Calculated properties

[PBE] MgZnO2 in Cm, -1.5% uniaxial strain along [100]: longest O–X distance (X = first-shell neighbor) = 2.020 Å, average transverse strain = 0.471 %